First-principles data

crystal  space group  method  remark  formation enthalpy [eV atom⁻¹]
CoNiSi3Ta  R3m  SevenNet-l3i5 (machine-learned potential)  doubtful: it relaxed to a cell whose proportions differ from the given one's by over 8%  -0.4